Computed values

formula & space group & theory & remark & κ$_L$ along a at 600 K (BTE, r2SCAN+U) [W m⁻¹ K⁻¹] & b-axis κ$_L$ at 600 K from the phonon BTE with r2SCAN+U [W m⁻¹ K⁻¹] & κ$_L$ along c at 600 K (r2SCAN+U, phonon BTE) [W m⁻¹ K⁻¹] & lattice thermal conductivity along the most conductive direction at 600 K (BTE, r2SCAN+U) [W m⁻¹ K⁻¹] & average κ$_L$ at 600 K without isotope scattering (r2SCAN+U, phonon BTE) [W m⁻¹ K⁻¹] \\
\hline
VP2O7 & C2/c & r2SCAN+U & without scattering by spins & 3.68 & 3.63 & 3.91 & 4.57 & 3.93 \\